Simulation summary

Q: What does DFT-r2SCAN give for NbCoGa₅ (space group P4/mmm)?
A: The K0 is 134 GPa.

Task: estimate the DFT-r2SCAN result for Cs₂B₃ON₃(0001) surface (space group P321).
Answer: surface formation energy 0.03 J m-2